{"compound": "LiAcS2", "space_group": "R-3m", "method": "DD-r2SCANH with spin-orbit coupling", "excess of the smallest direct bandgap over the fundamental bandgap at the DD-r2SCANH level [eV]": 0.51}